Task: estimate the LDA result for a neutral Se-on-Sc antisite (site 1 of 2) in Sc6Sb3AsSe2 (C2/m) (36-atom cell).
Answer: electronic density of states near the Fermi level (within about 0.4 eV) 0.418 states/eV per atom

Q: What does HISS give for a two-dimensional (2D) nanosheet of Ag2Cl6Hf?
A: The EA is 3.6 eV.

Task: estimate the DD-r2SCANH result for GaPSe3Te (P1).
Answer: theoretical largest energy gap near the Fermi level 1.909 eV and theoretical ε(lowest unoccupied) − ε(highest occupied) 1.909 eV

Q: What does r2SCAN give for the (10-11) surface of hcp Ru (P63/mmc) (4.1 Å film)?
A: The surface energy γ is 3.0 J/m^2.

Q: What does r2SCAN+rVV10 give for Be at the Ni position in rhombohedral LaNiO3 (x_Be = 12.5%)?
A: The electronic density of states near the Fermi level (within about 0.4 eV) is 0.072 states/eV per atom, the DOS spin polarization near E_F is 77.98 %, the net spin magnetic moment per cell is 6 μ_B and the maximum spin magnetic moment on a single atom is 1.335 μ_B.

Task: estimate the PBEsol result for a neutral O vacancy (site 3 of 8) in CaO12Sn4Sr3 (Pm) (40-atom supercell, referenced to the pure elements).
Answer: defect formation enthalpy ΔH_f 4.2 eV

Task: estimate the rVV10 result for I6SnSr2 (C2/m).
Answer: ΔH_f -1.7 eV/atom

Q: What does PBEsol give for the (100) surface of Ag3Sn (Imm2) (6.3 Å film)?
A: The surface energy γ is 0.8 J/m^2.